Computed values

2H-SnS2 in P-3m1 (carriers: electrons, per-atom: 0.05) was studied in DFT-r2SCAN, where its r2SCAN superconducting transition temperature at a doping of 0.05 electrons per atom equals 5.7 K, its anisotropic T_c at a doping of 0.05 electrons per atom (r2SCAN) equals 5.7 K, its λ (r2SCAN, electron doping of 0.05 e/atom) equals 0.62 and its ω_log (r2SCAN, electron doping of 0.05 e/atom) equals 20.9 meV. RuOs3Al12 in Amm2 (carriers: electrons, per-atom: 0.05) was studied in DFT-r2SCAN, where its r2SCAN superconducting transition temperature at a doping of 0.05 electrons per atom equals 13.8 K, its anisotropic T_c at a doping of 0.05 electrons per atom (r2SCAN) equals 13.5 K, its λ (r2SCAN, electron doping of 0.05 e/atom) equals 1.08 and its ω_log (r2SCAN, electron doping of 0.05 e/atom) equals 15.0 meV. PtSnS4 in P2/m, monoclinic (carriers: electrons, per-atom: 0.05) was studied in DFT-r2SCAN, where its r2SCAN superconducting transition temperature at a doping of 0.05 electrons per atom equals 3.1 K, its anisotropic T_c at a doping of 0.05 electrons per atom (r2SCAN) equals 3.6 K, its λ (r2SCAN, electron doping of 0.05 e/atom) equals 0.51 and its ω_log (r2SCAN, electron doping of 0.05 e/atom) equals 22.0 meV. Within DFT-r2SCAN, Na2TaNbO4 in P-6m2, hexagonal (carriers: electrons, per-atom: 0.05) is found to have a r2SCAN superconducting transition temperature at a doping of 0.05 electrons per atom of 12.6 K, an anisotropic T_c at a doping of 0.05 electrons per atom (r2SCAN) of 14.0 K, a λ (r2SCAN, electron doping of 0.05 e/atom) of 1.04 and an ω_log (r2SCAN, electron doping of 0.05 e/atom) of 14.5 meV.